Calculations on interstitial Ru in Dy2O3 in Ia-3 with r2SCAN with HSE06 band edges (remark: a lower state may be missing; less sure for a partly filled d or f shell; the host's gap may be too narrow) yield an ε(2+/+) − Ev of 3.60 eV, an Ec − ε(2+/+) of 1.85 eV, an ε(+/0) − Ev of 4.14 eV, a donor ionization energy (+/0) of 1.32 eV, an ε(0/2-) − Ev of 4.73 eV and an Ec − ε(0/2-) of 0.72 eV.

With r2SCAN with HSE06 band edges, we obtain for a Cu interstitial defect (Cu_i) in rutile germanium dioxide in #136 (remark: a lower state may be missing; less sure for a partly filled d or f shell; the host's gap may be too narrow) an ε(2+/+) − Ev of 2.45 eV and an Ec − ε(2+/+) of 1.30 eV.

Calculations on a Re-on-Zr substitution (ReZr) in ordered Hf0.5Zr0.5O2 in #4 (an ordered alloy) with HSE06 hybrid DFT (remark: spin-orbit coupling matters here, and is left out; less sure for a partly filled d or f shell; an unsure finite-size correction; a charge may not be stable; the host's gap may be too narrow) yield an ε(4-/5-) − Ev of 4.96 eV and an Ec − ε(4-/5-) of 0.78 eV.

With r2SCAN meta-GGA, we obtain for an As-on-O substitution (AsO) in monoclinic zirconia in #14 (on the O site with 3 Zr neighbours at a mean 2.09 Å, net spin 1 μB at charge 0 and 0 μB at charge -1) (remark: it has rearranged away from the named sites; one charge is never the lowest (negative U); this method missed its lab check) an acceptor ionization energy (0/-) of 2.64 eV and an Ec − ε(0/-) of 1.51 eV.

Calculations on Au on Al's site in alpha-Al2O3 in R-3c (net spin 1 μB at charge -1 and 0 μB at charge -2) with r2SCAN meta-GGA (remark: this method missed its lab check) yield an ε(-/2-) − Ev of 3.44 eV and an Ec − ε(-/2-) of 3.71 eV.

Calculations on a Mg-on-Bi substitution (MgBi) in Aurivillius-phase strontium bismuth tantalate in #36 with HSE06 hybrid DFT (remark: the host's gap is unsure; not checked against measurements) yield an ε(+/-) − Ev of 1.09 eV and an Ec − ε(+/-) of 2.67 eV.

With DD-RSH-CAM, we obtain for a Zn-on-W substitution (ZnW) in monoclinic tungsten trioxide in #14 (remark: set by a bond between the host's own atoms, which hardly bind the guest) an ε(2+/+) − Ev of 0.52 eV and an Ec − ε(2+/+) of 3.34 eV.

With DD-RSH-CAM, we obtain for interstitial Mn in tetragonal BaTiO3 in P4mm (remark: the perfect host is probably unstable at 0 K; a lower state may be missing; less sure for a partly filled d or f shell; this method missed its lab check) an ε(3+/2+) − Ev of 3.13 eV, an Ec − ε(3+/2+) of 1.18 eV, an ε(2+/+) − Ev of 3.66 eV and an Ec − ε(2+/+) of 0.66 eV.

With DD-r2SCAN, we obtain for Ca on La's site next to Ca on La's site in rhombohedral LaAlO3 in R-3c (in its lowest form at each charge) (remark: not checked against measurements) an ε(+/0) − Ev of 0.36 eV.

Calculations on In interstitial in a-La2O3 (mean over cells' lowest sites) with HSE06 on r2SCAN geometries (remark: not checked against measurements; a learned potential made the glass; charge or spin leaves the guest in some cells; this method may prefer other sites) yield an ε(+/0) − Ev of 3.68 eV.

Calculations on a Co-on-Cd substitution (CoCd) in zinc-blende cadmium telluride with r2SCAN+rVV10 with HSE06 band edges (remark: spin-orbit coupling matters here, and is left out; less sure for a partly filled d or f shell; a charge may not be stable; this method missed its lab check) yield an acceptor ionization energy (0/-) of 1.46 eV and an Ec − ε(0/-) of 0.11 eV.

Calculations on a Mg-on-Si substitution complexed with a Si-on-C antisite (MgSi–SiC) in 4H-silicon carbide (on the quasi-cubic site of C and the quasi-cubic site of Si, net spin 0 μB at charge 0 and 1 μB at charge -1) with HSE06 hybrid DFT yield an acceptor ionization energy (0/-) of 1.47 eV and an Ec − ε(0/-) of 1.67 eV.

Calculations on Si on a lattice site complexed with the C self-interstitial (Si_C–C_i) in cubic carbon in #227 (in its lowest form at each charge) with DD-r2SCAN yield an ε(+/0) − Ev of 0.92 eV, a rate of change with pressure of ET − EV for the (+1/0) level of 1 meV/GPa and a linear pressure coefficient of E_CBM − ε(+1/0) of 5 meV/GPa.

Calculations on S on a lattice site complexed with a F interstitial defect (S_Si–F_i) in diamond cubic silicon (net spin 0 μB at charge +1 and 1 μB at charge 0) with HSE06 hybrid DFT (remark: it has rearranged away from the named sites; depends on the cell's size) yield an ε(+/0) − Ev of 1.09 eV and a donor ionization energy (+/0) of 0.05 eV.

Calculations on Ru on Zn's site in MgZn3Se4 in P-43m (an ordered alloy) with r2SCAN with HSE06 band edges (remark: less sure for a partly filled d or f shell; the host's gap may be too narrow) yield an ε(2+/+) − Ev of 0.58 eV, an Ec − ε(2+/+) of 2.06 eV, an ε(+/0) − Ev of 1.02 eV, a donor ionization energy (+/0) of 1.62 eV, an acceptor ionization energy (0/-) of 2.09 eV and an Ec − ε(0/-) of 0.55 eV.

With r2SCAN meta-GGA, we obtain for a F-on-O substitution complexed with an O vacancy (FO–VO) in α-quartz silica (net spin 0 μB at charge +1 and 1 μB at charge 0) (remark: this method missed its lab check) an ε(+/0) − Ev of 4.08 eV and a donor ionization energy (+/0) of 2.53 eV.

Calculations on In on a lattice site complexed with In on a lattice site (InGe–InGe) in diamond-cubic germanium (net spin 0 μB at charge 0 and 1 μB at charge -1) with DD-r2SCAN (remark: the pair isn't bound at some charges) yield an acceptor ionization energy (0/-) of 0.22 eV and an Ec − ε(0/-) of 0.48 eV.

Calculations on a P-on-Pb substitution (PPb) in rock-salt lead selenide in #225 with r2SCAN+rVV10 with HSE06 band edges + a hydrogenic model with r2SCAN's band mass (remark: spin-orbit coupling matters here, and is left out; this method missed its lab check) yield an ε(+/0) − Ev of 0.72 eV and a donor ionization energy (+/0) of 0.00 eV.

Calculations on Re on Pb's site in tetragonal PbTiO3 in P4mm with HSE06 hybrid DFT (remark: spin-orbit coupling matters here, and is left out; less sure for a partly filled d or f shell; a charge may not be stable; the host's gap is unsure) yield an ε(-/2-) − Ev of 2.62 eV, an Ec − ε(-/2-) of 0.49 eV, an ε(2-/3-) − Ev of 2.67 eV and an Ec − ε(2-/3-) of 0.45 eV.

With HSE06 hybrid DFT, we obtain for an Ag interstitial defect (Ag_i) in rhombohedral indium gallium zinc oxide in #160 (remark: a lower state may be missing; less sure for a partly filled d or f shell; a charge may not be stable; the host's gap may be too narrow; this method missed its lab check) an ε(3+/2+) − Ev of 0.14 eV.

Calculations on a Mn-on-Ga substitution (MnGa) in cubic ordered Ga0.875Al0.125As in #216 (an ordered alloy, on the 4a site with 4 As neighbours at a mean 2.46 Å) with DD-RSH-CAM (remark: spin-orbit coupling matters here, and is left out; may be too deep; less sure for a partly filled d or f shell; this method missed its lab check) yield an acceptor ionization energy (0/-) of 0.29 eV and an Ec − ε(0/-) of 1.42 eV.

Calculations on Sb on Mg's site in MgZn7Se8 in F-43m (an ordered alloy) with HSE06 hybrid DFT (remark: a charge may not be stable; the host's gap may be too narrow) yield an ε(3+/2+) − Ev of 0.05 eV and an Ec − ε(3+/2+) of 2.44 eV.

With G0W0@r2SCAN + r2SCAN relaxation energies, we obtain for a C-on-N substitution (CN) in monoclinic Al7BN8 in #8 (an ordered alloy, on the 2a site with 1 B + 3 Al neighbours at a mean 1.83 Å) (remark: an unsure finite-size correction; the host's gap may be too narrow; not converged with the cell's size; not checked against measurements) an ε(5+/3+) − Ev of 0.45 eV.

With r2SCAN with HSE06 band edges, we obtain for a Ta-on-Sc substitution (TaSc) in cubic scandium oxide (on the 24d site with 6 O neighbours at a mean 2.12 Å) (remark: spin-orbit coupling matters here, and is left out; less sure for a partly filled d or f shell; the host's gap may be too narrow) an acceptor ionization energy (0/-) of 4.98 eV and an Ec − ε(0/-) of 0.72 eV.

Calculations on Nb on Ga's site in CuAu-ordered GaAlAs2 in P-4m2 (an ordered alloy) with G0W0@r2SCAN + r2SCAN relaxation energies (remark: less sure for a partly filled d or f shell; a charge may not be stable; not converged with the cell's size; not checked against measurements) yield an ε(2+/+) − Ev of 0.25 eV.

With DD-r2SCAN, we obtain for a Ba-on-Hf substitution complexed with a F-on-O substitution (BaHf–FO) in baddeleyite-type hafnium oxide (on the O site with 3 Hf neighbours at a mean 2.08 Å, net spin 1 μB at charge -2 and 0 μB at charge -3) (remark: it has rearranged away from the named sites; one charge is never the lowest (negative U)) an ε(2-/3-) − Ev of 6.09 eV and an Ec − ε(2-/3-) of 0.49 eV.

Calculations on the Ni adatom on free-standing monolayer SnSe (puckered) with rev-vdW-DF2 (remark: the same atoms are lower as another defect; an unsure charge correction; such values missed their lab check) yield an ε(2+/+) − Ev of -0.14 eV, an Ec − ε(2+/+) of 1.15 eV and a (+2/+1) transition level referenced to vacuum of -4.68 eV.

Calculations on an Au interstitial defect (Au_i) in α-tellurium dioxide with r2SCAN with HSE06 band edges (remark: a lower state may be missing; spin-orbit coupling matters here, and is left out; less sure for a partly filled d or f shell; the carriers may be the host's own; a charge may not be stable; the host's gap may be too narrow) yield an ε(2+/+) − Ev of 1.15 eV and an Ec − ε(2+/+) of 3.02 eV.

Calculations on Zr on Mg's site in MgZnSe2 in P-4m2 (an ordered alloy) with HSE06 hybrid DFT (remark: less sure for a partly filled d or f shell; the host's gap may be too narrow) yield an ε(2+/+) − Ev of 1.53 eV, an Ec − ε(2+/+) of 1.42 eV, an ε(+/0) − Ev of 2.64 eV and a donor ionization energy (+/0) of 0.30 eV.

With DD-r2SCAN, we obtain for an O-on-N substitution complexed with a N vacancy (ON–VN) in beta-silicon nitride (on the N site with 3 Si neighbours at a mean 1.73 Å and the N site with 3 Si neighbours at a mean 1.74 Å, net spin 0 μB at charge +2 and 1 μB at charge +1, in a metastable form at charge +1) (remark: one charge is never the lowest (negative U); the pair isn't bound at some charges) an ε(2+/+) − Ev of 3.62 eV and an Ec − ε(2+/+) of 3.34 eV.

With HSE06 hybrid DFT, we obtain for a Mn interstitial defect (Mn_i) in monoclinic ordered Sc0.125Al0.875N in #8 (an ordered alloy) (remark: a lower state may be missing; less sure for a partly filled d or f shell; the host's gap may be too narrow; this method missed its lab check) an ε(4+/3+) − Ev of 0.42 eV, an Ec − ε(4+/3+) of 4.93 eV, an ε(3+/2+) − Ev of 1.32 eV, an Ec − ε(3+/2+) of 4.02 eV, an ε(2+/+) − Ev of 3.06 eV and an Ec − ε(2+/+) of 2.29 eV.

With r2SCAN with HSE06 band edges, we obtain for an Au-on-Al substitution (AuAl) in cubic ordered In0.25Al0.75As in #215 (an ordered alloy) (remark: spin-orbit coupling matters here, and is left out; less sure for a partly filled d or f shell; a lower state may be missing) an ε(+/0) − Ev of 0.39 eV, a donor ionization energy (+/0) of 1.76 eV, an acceptor ionization energy (0/-) of 0.76 eV and an Ec − ε(0/-) of 1.39 eV.